Task: estimate the GGA-PBEsol result for CsIO3 (space group R3m, rhombohedral) (-1.6% biaxial strain in the (0001) plane) (remark: doubtful: two programs disagree under PBEsol).
Answer: conduction-band effective mass 0.48 m0

Task: estimate the GGA-PBEsol result for ordered PbS0.2Te0.8 (space group R-3m, rhombohedral) (+1.5% biaxial strain in the (11-20) plane).
Answer: conduction-band effective mass 0.13 m0

Task: estimate the GGA-PBEsol result for Ca2HfFeO6 (space group Fm-3m, cubic).
Answer: volume per atom 11.5 Å³ per atom

Task: estimate the EAM (force field) result for Cu2FeAl (space group Fm-3m, cubic) (remark: not the ground state).
Answer: volume per atom 13.0 Å³ per atom

Task: estimate the SevenNet-l3i5 (machine-learned potential) result for Ba2SrNb3O9 (space group Cmmm, orthorhombic).
Answer: modulus of rigidity (Hill average) 74.14 GPa, aggregate Young's modulus Y (VRH) 193.9 GPa, Poisson's ratio (Voigt–Reuss–Hill average) 0.308, polycrystalline longitudinal elastic wave velocity v_l 6.589 km s⁻¹, polycrystalline shear wave velocity 3.472 km s⁻¹ and Debye temperature from elastic constants 478.1 K

Q: What does optB86b-vdW give for HfSHCl (space group R3m, rhombohedral)?
A: The directionally averaged hole effective mass (harmonic mean) is 0.829 m0.

Task: estimate the r²SCAN result for Cd5Zn2S6Se (space group R3m, rhombohedral) (-1% uniaxial strain along [0001]).
Answer: calculated energy band gap 1.61 eV

Q: What does GGA-PBEsol give for Ni8Zn (space group I4/mmm, tetragonal) (-1% uniaxial strain along [110])?
A: The near-Fermi-level density of states (DOS, window half-width ≈ 0.2 eV) is 1.551 states/eV per atom, the spin polarization near the Fermi level is -69.02 %, the largest local spin magnetic moment μ_spin is 0.508 Bohr magnetons, the total energy per atom referenced to zero strain is 0.507 meV/atom and the uniaxial normal stress (compression negative) is -1.544 GPa.